| Crystal | Symmetry | experiment | Functional | Result |
|---|---|---|---|---|
| AgBiS2 | No. 58 | - | DFT-HSE06 | theoretical Eg (direct) 0.79 eV |
| RbAg2AsO4 | No. 121 | - | DFT-HSE06 | theoretical Eg (direct) 2.86 eV; mass density 5.58 g/cm³; decomposition energy ΔEd (compound minus competing phases) -23 meV per atom |
| MgBe2H6 | I-42d | - | DFT-HSE06 | theoretical Eg (direct) 6.79 eV |
| chalcopyrite CuBSe2 | - | - | DFT-HSE06 | theoretical Eg (direct) 2.39 eV |
| RbKFe2O4 | No. 4 | - | DFT-r2SCAN | theoretical Eg (direct) 2.77 eV |
| K2PdI2Br4 | No. 139 | - | DFT-HSE06 | theoretical Eg (direct) 1.23 eV |
| V3SeI7 | No. 156 | - | DFT-HSE06 | theoretical Eg (direct) 1.17 eV |
| Rb2SiP2 | Ibam | - | HSEsol | theoretical Eg (direct) 2.50 eV; mass density 3.00 g/cm³ |
| ScCoH6 | No. 166 | - | DFT-PBEsol | theoretical Eg (direct) 0.56 eV |
| Tl2MoO4 | No. 5 | - | DFT-r2SCAN | theoretical Eg (direct) 3.63 eV |
| K2TlTaS4 | No. 121 | - | DFT-HSE06 | theoretical Eg (direct) 3.57 eV |
| MoP2O8 | No. 5 | - | r2SCAN+U | theoretical Eg (direct) 3.59 eV |
| KBeH3 | No. 71 | - | DFT-r2SCAN | theoretical Eg (direct) 4.78 eV |
| Tl2ZnF4 | No. 139 | - | DFT-HSE06 | theoretical Eg (direct) 4.79 eV |
| Sr2MnCrO6 | No. 36 | - | r2SCAN+U | theoretical Eg (direct) 0.54 eV |
| Na3MgSbO5 | No. 12 | - | DFT-HSE06 | theoretical Eg (direct) 4.63 eV |
| K4IrO4 | No. 87 | - | DFT-r2SCAN | theoretical Eg (direct) 1.12 eV |
| LuAcCl6 | No. 174 | - | DFT-HSE06 | theoretical Eg (direct) 5.78 eV |
| NaBiTe2 | No. 140 | - | HSEsol | theoretical Eg (direct) 0.87 eV; mass density 6.22 g/cm³; decomposition energy ΔEd (compound minus competing phases) 184 meV per atom |
| CuGaSi2As4 | No. 121 | - | DFT-HSE06 | theoretical Eg (direct) 0.83 eV |
| Rb2PdS2 | No. 71 | - | DFT-HSE06 | theoretical Eg (direct) 2.84 eV |
| BiBrCl2 | No. 14 | - | DFT-HSE06 | theoretical Eg (direct) 3.78 eV |
| LiFe4HfN5 | No. 8 | - | DFT-r2SCAN | theoretical Eg (direct) 0.34 eV |
| Sr3V2O8 | R-3m | optical gap = 3.85 eV (rhombohedral, fundamental absorption boundary, optical absorption) | DFT-HSE06 | theoretical Eg (direct) 5.49 eV |
| LiTlWO4 | No. 216 | - | DFT-HSE06 | theoretical Eg (direct) 5.26 eV |
| BaCdSiS4 | I222 | - | HSEsol | theoretical Eg (direct) 3.86 eV; mass density 3.75 g/cm³; decomposition energy ΔEd (compound minus competing phases) 41 meV per atom |
| La4PdO7 | No. 12 | - | DFT-HSE06 | theoretical Eg (direct) 2.51 eV |
| AgScTe2 | No. 122 | - | DFT-HSE06 | theoretical Eg (direct) 2.46 eV; mass density 4.93 g/cm³; decomposition energy ΔEd (compound minus competing phases) 151 meV per atom |
| Cs2Be2O3 | No. 42 | - | r2SCAN+rVV10 | theoretical Eg (direct) 2.11 eV |
| Li2MnI6 | R-3 | - | r2SCAN+rVV10 | theoretical Eg (direct) 0.52 eV |
| Cs3La2Cl9 | P-3m1 | - | DFT-HSE06 | theoretical Eg (direct) 5.92 eV |
| VO2F | No. 63 | - | DFT-HSE06 | theoretical Eg (direct) 3.01 eV |